Computed values

ωB97X-D3(BJ) run on gaseous ScEt3⁻, doublet, rearranged, anion of: triethylscandium finished: Sc Hirshfeld charge = 0.13 e, Hirshfeld spin on Sc = 0.89
ωB97X-D3(BJ) run on gaseous ScH(NEtMe)2, name: bis(ethylmethylamido)hydridoscandium finished: Sc Hirshfeld charge = 0.62 e, Hirshfeld charge on the terminal H atom bonded to the central Sc = -0.26 e, least positive Hirshfeld charge on one ethylmethylamido ligand = -0.19 e, most positive Hirshfeld charge on one ethylmethylamido ligand = -0.17 e